{"formula": "Mn-for-Ru substitution at the coincidence-site-lattice interface of RuAl(110) with O-terminated α-quartz SiO₂(0001)", "case": "interfacial solute density of one atom per 1.26 nm², 10:6 surface cells in coincidence at 0°, SiO₂ side strained by 1.1% and -1%", "xc": "DFT (PBEsol)", "remark": "not checked against measurements; an idealized interface, with no sites tried inside the SiO2; the partner has distorted; the interface was relaxed in a higher electronic state", "min E_seg vs. substitutional solute in bulk RuAl (E_seg < 0: segregation favored) [eV]": -1.17}
{"formula": "Al substituting for Ru at the coincidence interface of RuAl(110) with N-terminated TiN(111)", "case": "one antisite atom per 1.64 nm², matched at 13:21 surface cells, rotated by 11.3°, TiN strained by 1.7% and -1.2%", "xc": "r2SCAN meta-GGA", "remark": "not checked against measurements; an idealized interface, with no sites tried inside the TiN", "min E_seg vs. substitutional solute in bulk RuAl (E_seg < 0: segregation favored) [eV]": -1.21}
{"formula": "Mn in place of Al at the Σ = 7 (321) symmetric tilt grain boundary (tilt axis [1̄11]) in CsCl-type RuAl", "case": "substitutional at the most compressed Al site, one solute per 1.00 nm²", "xc": "r2SCAN meta-GGA", "remark": "not checked against measurements", "segregation energy relative to a substitutional site in bulk RuAl (negative = favorable segregation) [eV]": 0.10}
{"formula": "Cu substituting for Al at the coincidence interface of RuAl(110) with Ta-terminated WC-type TaN(0001)", "case": "substituting on the most compressed Al site, one solute atom per 1.51 nm², matched at 6:10 surface cells, rotated by 24.7°, TaN strained by 1.6% and -0.5%", "xc": "r2SCAN meta-GGA", "remark": "not checked against measurements; an idealized interface, with no sites tried inside the TaN", "segregation energy relative to a substitutional site in bulk RuAl (negative = favorable segregation) [eV]": -0.14}